When an S atom (in ClOS; bonded to O and Cl, and to O of the surface) of reacted SOCl2 (split into ClOS (on Hf and O) and Cl (on Hf)) on bare monoclinic HfO2(-111) (coverage 0.76 per nm²) is calculated with r²SCAN on r²SCAN+rVV10 geometries (remark: other products may be lower), the ground-state partial charge on S from Bader analysis is 2.24 e.

When an S atom (in SH; bonded to H, and to Si of the surface) of reacted H2S (split into SH (on Si) and H (on Si)) on bare Si(111), with adatoms and rest atoms (2×2) (coverage 0.65 per nm²) is calculated with r²SCAN on r²SCAN+rVV10 geometries (remark: the real surface's full reconstruction is left out; other products may be lower), the ground-state partial charge on S from Bader analysis is -0.64 e, the atoms-in-molecules (AIM) charge on S with the core vacancy present and its charge counted is -0.38 e and the adsorbate's uptake of Bader electrons in response to core ionisation (overstates the charge transfer) is 0.33.

When the vacancy-Ag pair (Va_S–Ag_Zn) in zinc-blende ZnS (space group F-43m) (charge +1, atom: S with 3 Zn at 2.28 to 2.31 Å and 1 Ag at 2.42 Å, 2.4 Å from the defect) is calculated with r2SCAN meta-GGA, the ground-state q_Bader(S) is -0.90 e and the Δq_Bader(S) relative to the pristine bulk is 0.04 e.

We ran r²SCAN on r²SCAN+rVV10 geometries on an S atom (in SH; bonded to H, and to 3 La of the surface) of reacted H2S (split into SH (on La) and H (on O)) on bare hexagonal La2O3(0001) (coverage 0.83 per nm²) (remark: other products may be lower) and found that its ground-state partial charge on S from Bader analysis is -0.70 e.

We ran r2SCAN meta-GGA on Ga on As's site next to S on As's site in zinc-blende GaAs (space group F-43m) (charge -1, atom: S with 4 Ga at 2.42 to 2.59 Å, part of the defect) and found that its ground-state q_Bader(S) is -0.88 e.

When an S atom (in a molecule with no bond to the surface; bonded to H and C) of intact adsorbed HexSH on Ru(0001) with 1 ML of H in fcc sites (coverage 0.99 per nm²) is calculated with r²SCAN on r²SCAN+rVV10 geometries, the ground-state partial charge on S from Bader analysis is 0.03 e, the atoms-in-molecules (AIM) charge on S with the core vacancy present and its charge counted is -0.01 e and the adsorbate's uptake of Bader electrons in response to core ionisation (overstates the charge transfer) is 0.37.